DFT results

| compound | symmetry | method | lowest optical phonon frequency at Γ (imaginary shown as negative) [cm^-1] |
|---|---|---|---|
| monoclinic Au8CuGe2 | C2/m | r²SCAN | 24.35 |
| monoclinic Co3Ag2Al | C2/m | SevenNet-0 (machine-learned potential) | 71.57 |
| rhombohedral ordered Hf0.25Zr0.75S2 | R-3m | rev-vdW-DF2 | 52.66 |
| InAl2PSb2 | P3m1 | PET-MAD-S 1.6 (machine-learned potential) | 39.47 |